Computed values

At the DFT (r2SCAN) level, an In atom (bonded to 6 O; 3.49 Å from the defect) at an O vacancy holding one H (charge -1; as H on metal; the missing O was bonded to 4 In; nearest metals In at 2.1 Å, In at 2.2 Å, In at 2.3 Å, In at 2.4 Å and Ga at 2.7 Å) in indium gallium oxide (amorphous, 2 In per 1 Ga) (remark: not checked against measurements; a learned potential made the glass; it may ionize in a larger cell; metals trap two of the electrons, and in HSE06 such forms are almost never as stable as charge +1; without the cell's charged background, about 0.2 eV higher per unit of positive charge; with the core hole its sign may differ) shows an initial-state In 1s binding-energy shift (relative to its element's mean in the defect-free film) of -0.21 eV and an initial-state In 1s binding-energy shift (relative to the same atom without the defect) of 0.07 eV.
According to DFT (r2SCAN), an In atom (bonded to 5 O; 3.54 Å from the defect) at interstitial H (charge -1; as H on metal; nearest metals In at 1.9 Å, Zn at 2.0 Å, In at 2.2 Å, In at 3.0 Å and In at 3.4 Å) in amorphous In-Zn oxide (In:Zn = 1:1) (remark: not checked against measurements; a learned potential made the glass; usually not the lowest form at this charge; includes a lasting rearrangement of the glass; without the cell's charged background, about 0.2 eV higher per unit of positive charge; with the core hole its sign may differ) has an initial-state In 1s binding-energy shift (relative to its element's mean in the defect-free film) of 0.23 eV and an initial-state In 1s binding-energy shift (relative to the same atom without the defect) of -0.01 eV.
According to DFT (r2SCAN), an In atom (bonded to 4 O; to 5 O without the defect; 3.11 Å from the defect) at interstitial H (charge -1; as a hydroxyl; nearest metals Ga at 2.4 Å, Ga at 2.5 Å, In at 3.1 Å, Ga at 3.3 Å and Ga at 3.3 Å) in a-InGaZnO (In:Ga:Zn = 1:2:1) (remark: not checked against measurements; a learned potential made the glass; metals trap two of the electrons, and in HSE06 such forms are almost never as stable as charge +1; includes a lasting rearrangement of the glass; without the cell's charged background, about 0.2 eV higher per unit of positive charge; with the core hole its sign may differ) has an initial-state In 1s binding-energy shift (relative to its element's mean in the defect-free film) of 0.30 eV and an initial-state In 1s binding-energy shift (relative to the same atom without the defect) of -0.10 eV.
At the DFT (r2SCAN) level, an In atom (bonded to 6 O; 2.54 Å from the defect) at interstitial H (charge -1; as a hydroxyl; nearest metals Zn at 2.4 Å, In at 2.5 Å, Zn at 2.8 Å, Zn at 2.8 Å and Zn at 2.9 Å) in amorphous In-Zn oxide (In:Zn = 2:1) (remark: not checked against measurements; a learned potential made the glass; it may ionize in a larger cell; metals trap two of the electrons, and in HSE06 such forms are almost never as stable as charge +1; includes a lasting rearrangement of the glass; without the cell's charged background, about 0.2 eV higher per unit of positive charge; with the core hole its sign may differ) shows an initial-state In 1s binding-energy shift (relative to its element's mean in the defect-free film) of 0.04 eV and an initial-state In 1s binding-energy shift (relative to the same atom without the defect) of -0.18 eV.
According to DFT (r2SCAN), an In atom (bonded to 6 O; 2.42 Å from the defect) at interstitial H (charge +1; as a hydroxyl; nearest metals In at 2.4 Å, In at 2.6 Å, Ga at 2.8 Å, In at 2.8 Å and In at 3.0 Å) in amorphous In-Ga oxide (In:Ga = 3:1) (remark: not checked against measurements; a learned potential made the glass; includes a lasting rearrangement of the glass; without the cell's charged background, about 0.2 eV higher per unit of positive charge; with the core hole its sign may differ) has an initial-state In 1s binding-energy shift (relative to its element's mean in the defect-free film) of 0.32 eV and an initial-state In 1s binding-energy shift (relative to the same atom without the defect) of 0.20 eV.
At the DFT (r2SCAN) level, an In atom (bonded to 6 O; 2.65 Å from the defect) (the lower in shift of 2 such) at interstitial H (charge -1; as a hydroxyl; nearest metals Zn at 2.4 Å, In at 2.6 Å, In at 2.6 Å, In at 2.7 Å and In at 2.9 Å) in indium zinc oxide (amorphous, 5 In per 1 Zn) (remark: not checked against measurements; a learned potential made the glass; metals trap two of the electrons, and in HSE06 such forms are almost never as stable as charge +1; includes a lasting rearrangement of the glass; without the cell's charged background, about 0.2 eV higher per unit of positive charge; with the core hole its sign may differ) shows an initial-state In 1s binding-energy shift (relative to its element's mean in the defect-free film) of -0.42 eV and an initial-state In 1s binding-energy shift (relative to the same atom without the defect) of -0.21 eV.
At the DFT (r2SCAN) level, an In atom (bonded to 6 O; 3.91 Å from the defect) at an O vacancy (charge +2; the missing O was bonded to 4 Zn; nearest metals Zn at 1.9 Å, Zn at 2.0 Å, Zn at 2.1 Å, Zn at 2.9 Å and Zn at 3.3 Å) in indium zinc oxide (amorphous, 1 In per 5 Zn) (remark: not checked against measurements; a learned potential made the glass; without the cell's charged background, about 0.2 eV higher per unit of positive charge; with the core hole its sign may differ) shows an initial-state In 1s binding-energy shift (relative to its element's mean in the defect-free film) of -0.72 eV and an initial-state In 1s binding-energy shift (relative to the same atom without the defect) of -0.18 eV.
At the DFT (r2SCAN) level, an In atom (bonded to 5 O; 3.57 Å from the defect) at an O vacancy (charge 0; the missing O was bonded to 1 In and 2 Ga; nearest metals Ga at 1.4 Å, In at 1.9 Å, Ga at 2.2 Å, In at 3.6 Å and Ga at 3.7 Å) in indium gallium oxide (amorphous, 1 In per 1 Ga) (remark: not checked against measurements; a learned potential made the glass; with the core hole its sign may differ) shows an initial-state In 1s binding-energy shift (relative to its element's mean in the defect-free film) of 0.46 eV and an initial-state In 1s binding-energy shift (relative to the same atom without the defect) of 0.05 eV.
According to DFT (r2SCAN), an In atom (bonded to 6 O; 2.81 Å from the defect) at interstitial H (charge +1; as a hydroxyl; nearest metals Ga at 2.4 Å, Zn at 2.5 Å, In at 2.6 Å, In at 2.8 Å and Zn at 3.4 Å) in a-InGaZnO (In:Ga:Zn = 1:4:1) (remark: not checked against measurements; a learned potential made the glass; without the cell's charged background, about 0.2 eV higher per unit of positive charge; with the core hole its sign may differ) has an initial-state In 1s binding-energy shift (relative to its element's mean in the defect-free film) of 0.35 eV and an initial-state In 1s binding-energy shift (relative to the same atom without the defect) of 0.42 eV.
At the DFT (r2SCAN) level, an In atom (neighbours O at 2.06, 2.13, 2.13, 2.14 and 2.23 Å; nearest metal In at 3.14 Å; 2.22 Å from the defect) at an O vacancy (charge +2; the missing O was bonded to 2 In and 1 Ga; nearest metals Ga at 2.1 Å, In at 2.2 Å, In at 2.3 Å, In at 3.1 Å and Zn at 3.4 Å) in a-InGaZnO (In:Ga:Zn = 3:1:1) (remark: not checked against measurements; a learned potential made the glass; without the cell's charged background, about 0.2 eV higher per unit of positive charge; with the core hole its sign may differ) shows an initial-state In 1s binding-energy shift (relative to its element's mean in the defect-free film) of 0.18 eV and an initial-state In 1s binding-energy shift (relative to the same atom without the defect) of 0.51 eV.
At the DFT (r2SCAN) level, an In atom (bonded to 5 O; 3.56 Å from the defect) at interstitial H (charge +1; as a hydroxyl; nearest metals Ga at 2.5 Å, Ga at 2.6 Å, Ga at 2.8 Å, Ga at 2.9 Å and In at 3.1 Å) in indium gallium oxide (amorphous, 1 In per 2 Ga) (remark: not checked against measurements; a learned potential made the glass; includes a lasting rearrangement of the glass; without the cell's charged background, about 0.2 eV higher per unit of positive charge; with the core hole its sign may differ) shows an initial-state In 1s binding-energy shift (relative to its element's mean in the defect-free film) of 0.26 eV and an initial-state In 1s binding-energy shift (relative to the same atom without the defect) of 0.13 eV.
According to DFT (r2SCAN), an In atom (bonded to 5 O; to 6 O without the defect; 2.50 Å from the defect) at an O vacancy holding one H (charge +1; as H on metal; the missing O was bonded to 1 In and 2 Ga; nearest metals Ga at 1.6 Å, Ga at 2.0 Å, In at 2.5 Å, Ga at 3.3 Å and Ga at 3.6 Å) in indium gallium oxide (amorphous, 1 In per 5 Ga) (remark: not checked against measurements; a learned potential made the glass; without the cell's charged background, about 0.2 eV higher per unit of positive charge; with the core hole its sign may differ) has an initial-state In 1s binding-energy shift (relative to its element's mean in the defect-free film) of 0.21 eV and an initial-state In 1s binding-energy shift (relative to the same atom without the defect) of 0.34 eV.